Task: estimate the DFT (PBEsol) result for tetragonal indium gallium phosphide In₄GaP₅ [I-4] (uniaxially strained by -1.5% along [100]).
Answer: cell volume per atom 24 Å3/atom

Q: What does DFT (PBEsol) give for tetragonal barium strontium tungsten oxide Ba₂SrWO₆ [I4/m] (remark: doubtful)?
A: The direction-averaged hole mass mh (harmonic mean) is 3.274 m0.

Q: What does r2SCAN meta-GGA give for chalcopyrite CuBSe₂ [I-42d] (biaxially strained by +0.5% in the (001) plane) (remark: without LO-TO splitting)?
A: The highest Γ-point phonon frequency is 577 cm^-1.

Q: What does DFT (PBEsol) give for tetragonal Hf-In-Ga compound HfIn₂Ga [I-4m2] (remark: without LO-TO splitting)?
A: The highest Γ-point phonon frequency is 175 cm^-1.

Q: What does B3LYP give for HgZn3S3Se [R3m]?
A: The cell volume per atom is 23 Å3/atom.

Q: What does HSE06 hybrid DFT give for hexagonal Y-Au-In compound YAuIn [P-62m] (remark: without LO-TO splitting)?
A: The highest Γ-point phonon frequency is 170 cm^-1.

Q: What does HSE06 hybrid DFT give for monoclinic InGaAl₂Sb₂As₂ [Cm] (uniaxially strained by +1.2% along [010])?
A: The cell volume per atom is 27 Å3/atom.

Q: What does MS0 give for BeHgZnTe3 [Imm2]?
A: The direction-averaged hole mass mh (harmonic mean) is 0.188 m0.

Q: What does DFT (PBEsol) give for Zr2TiMoN4 [I4/mmm]?
A: The DOS within ~0.2 eV of EF is 0.588 states/eV per atom, the Hill shear modulus is 147.9 GPa, the Hill Young's modulus EH is 379.6 GPa, the elastic modulus C11 is 580.6 GPa, the elastic modulus C12 is 162.1 GPa and the elastic modulus C13 is 126.0 GPa.

Q: What does DFT (PBEsol) give for cubic magnesium zinc selenide MgZn₃Se₄ [P-43m]?
A: The direction-averaged hole mass mh (harmonic mean) is 0.275 m0, the Hill shear modulus is 23.85 GPa, the Hill Young's modulus EH is 63.25 GPa, the elastic modulus C11 is 80.29 GPa and the elastic modulus C12 is 50.71 GPa.

Task: estimate the LDA (VWN) result for tetragonal titanium vanadium nickel silicide TiVNi₂Si₄ [P4/mmm].
Answer: DOS within ~0.2 eV of EF 0.669 states/eV per atom, degree of spin polarisation around EF 18.27 % and maximum spin magnetic moment on a single atom 0.450 μ_B

Q: What does r2SCAN meta-GGA give for rock-salt titanium carbide [Fm-3m]?
A: The a is 4.328 angstrom, the mass per unit volume is 4.907 g cm⁻³, the average nearest-neighbor distance is 2.164 angstrom, the shortest C–X distance (X in the first shell) is 2.164 angstrom and the maximum distance from C to its first-shell neighbors is 2.164 angstrom.
When it is measured, a = 4.33 Å (fcc) and the density is 4.93 g/cm³ (cubic, 293 K).

Task: estimate the DFT (PBEsol) result for Sn2AsS [R-3m] (-2.4% uniaxial strain along [11-20]) (remark: doubtful).
Answer: strain energy Es 1.667 meV/atom

Task: estimate the AM05 result for rhombohedral sodium lanthanum tantalum sulfide NaLa₂TaS₆ [R3].
Answer: direction-averaged hole mass mh (harmonic mean) 0.712 m0

Q: What does HSE06 hybrid DFT give for tetragonal yttrium palladium silicide YPd₅Si [P4/mmm]?
A: The DOS within ~0.2 eV of EF is 0.118 states/eV per atom.

Q: What does HSE06 hybrid DFT give for elpasolite Cs₂KAlF₆?
A: The computed E_gap is 9.1 eV.

Task: estimate the r2SCAN meta-GGA result for trigonal scandium aluminum nitride Sc₅AlN₆ [P-3m1] (remark: without LO-TO splitting).
Answer: highest Γ-point phonon frequency 709 cm^-1

Q: What does r2SCAN+rVV10 give for rhombohedral Al₃B₂As₅ [R3m]?
A: The computed minimum vertical band gap is 0.734 eV.

Task: estimate the MS2 result for tetragonal zirconium nitride Zr₂N [I4₁/amd] (remark: doubtful: it includes the strain energy of another functional's geometry).
Answer: ΔEf -1.3 eV per atom

Task: estimate the DFT (PBEsol) result for tetragonal La-Pd-Zn-Ga compound LaPdZnGa₂ [I-4m2].
Answer: ρλ along the c-axis 10.70 10⁻¹⁶ Ω m²

Task: estimate the HISS result for TiP [P-6m2].
Answer: magnetic moment per atom 0.5 μB per atom

Task: estimate the evGW@r2SCAN result for cubic barium gallium niobium oxide Ba₂GaNbO₆ [Fm-3m].
Answer: computed E_gap 5.5 eV

Task: estimate the HSEsol result for CdSbP [I212121] (on the lattice of CdAsP).
Answer: computed E_gap 0.7 eV

Task: estimate the r2SCAN+rVV10 result for monoclinic yttrium gallium silicide Y₄GaSi₃ [Cm].
Answer: DOS within ~0.2 eV of EF 0.550 states/eV per atom

Q: What does r2SCAN meta-GGA give for cubic zirconium cobalt arsenide ZrCoAs [F-43m] (biaxially strained by +2.4% in the (001) plane)?
A: The lowest zone-center optical phonon frequency (negative if imaginary) is 193.5 cm^-1, the mean κ_lat (T = 300 K) is 17.69 W m-1 K-1, the lattice contribution to the thermal conductivity normal to the c axis at room temperature is 16.66 W m-1 K-1, the κL along the c axis at room temperature is 19.73 W m-1 K-1 and the isotropic average of the lattice thermal conductivity tensor at room temperature in the absence of isotopic disorder is 18.29 W m-1 K-1.

Q: What does MACE-MPA-0 (machine-learned potential) give for Pt2Si2S5O [Cm] (remark: doubtful: it includes the strain energy of another functional's geometry)?
A: The mixing enthalpy with respect to C2/m PtSiS₃ and C2/m PtSiO₃ is -3.610 meV/atom.

Q: What does DFT (PBEsol) give for monoclinic Y-Cu-Ag-Sn compound Y₄Cu₃AgSn₂ [Cm]?
A: The ΔEf is -0.5 eV per atom.

Q: What does r2SCAN meta-GGA give for B3 beryllium sulfide (biaxially strained by -2% in the (110) plane)?
A: The computed E_gap is 3.3 eV.
Experimentally, unstrained BeS (F-43m) has a band gap of 5.5 eV.

Q: What does r2SCAN meta-GGA give for tetragonal Hf-Ti-Mo-Pd compound HfTiMoPd [P4mm]?
A: The a is 3.250 angstrom, the c lattice constant is 6.390 angstrom, the mass per unit volume is 10.55 g cm⁻³ and the average nearest-neighbor distance is 2.765 angstrom.

Q: What does vdW-DF-cx give for rhombohedral Sn₂ZrSiO₆ [R3]?
A: The computed minimum vertical band gap is 2.801 eV.

Q: What does vdW-DF2 give for SnSc4Se7 [P-3m1]?
A: The ΔEf is -1.5 eV per atom.

Task: estimate the DFT (PBEsol) result for trigonal HgZn₃Se₃Te [P3m1].
Answer: lowest zone-center optical phonon frequency (negative if imaginary) 24.89 cm^-1, mean κ_lat (T = 300 K) 2.735 W m-1 K-1, lattice contribution to the thermal conductivity normal to the c axis at room temperature 3.335 W m-1 K-1 and isotropic average of the lattice thermal conductivity tensor at room temperature in the absence of isotopic disorder 2.792 W m-1 K-1